Calculated properties

At the HSE06 ΔSCF on r²SCAN+rVV10 geometries level, a C atom (in a molecule with no bond to the surface; bonded to 2 H, C and Zn; one of 2 alike) of intact adsorbed ZnEt2 on trimethylsilylated α-cristobalite SiO2(101) (2.4 OSiMe3/nm², 2.4 OH/nm²) (adsorbate coverage of 0.61 per nm²) (remark: its lab check passed, but had no case like this; one of several forms of this termination) shows a binding energy E_b of the carbon 1s level with respect to the vacuum level of the surface without adsorbates (calibrated to one measured line) of 288.21 eV.

According to rev-vdW-DF2, the reaction ScCp2Cl* → ScCp2* + Cl* on Al/Sc-terminated Al3Sc(111) precovered with 10.3 Sc per nm² (2.03 nm² cell) (remark: this method missed its lab check on clean surfaces' barriers; the program warned about an electronic state; an adsorbed state may be short-lived; it may split as it lands) has an activation barrier relative to the adsorbed reactant of 0.13 eV.